DFT results

Formula; Case; Method; Remark; Result
shorted capacitor of wurtzite Al0.67Sc0.33N (0001) on Pt(111) and under W-ended WN(0001); 8 cation planes thick, ordered alloy with zigzag chains of the rarer cation, fcc Pt and NiAs-type WN strained to fit the film, abrupt single-domain model; spin-polarized r2SCAN+rVV10 on geometries relaxed without spin; not checked against measurements; areal energy difference ΔE/A (polarised up minus polarised down) 1.96 J/m2
short-circuited Ru(0001)/ZrO₂(111)/Ru(0001) capacitor with a polar Pca2_1 film; 6 cation planes thick, hcp Ru strained to fit the film, abrupt single-domain model, polarization counted from cubic fluorite, with 1/2 F added for each outermost cation at its top interface; r2SCAN+rVV10; not checked against measurements; "areal energy difference ΔE/A (polarised up minus polarised down) -0.36 J/m2; top-contact voltage for zero energy difference between opposite polarizations, to linear order 0.48 V"